First-principles data

PET-OMAD-S (machine-learned potential) gives NaNbS2 [P63/mmc] an elastic constant C44 of 42.08 GPa, a Poisson's ratio (Hill average) of 0.246, a longitudinal speed of sound in a polycrystal of 5.733 km/s, a transverse speed of sound in a polycrystal of 3.329 km/s and an elastic Debye temperature of 423.3 K.